Computed values

LiHgVO4 (P-421m) by r²SCAN+rVV10 shifted to the HSE06 gap -> photon energy at which the direct absorption coefficient reaches 1 μm⁻¹ 4.17 eV, theoretical excess of the optical onset over the energy gap 0.27 eV, photon energy at which the direct absorption coefficient reaches 10 μm⁻¹ 4.52 eV, direct optical absorption coefficient α at λ = 589 nm 0.00 per μm, ideal solar conversion efficiency of a 0.5 micron thick PV cell without phonon-assisted absorption 0.0 %